First-principles data

| formula | space group | system | theory | CBM depth below vacuum [eV] |
|---|---|---|---|---|
| (100) Al5P3As2 surface | Imm2 | 5.9-Å-thick slab | HSE06@PBE | 4.92 |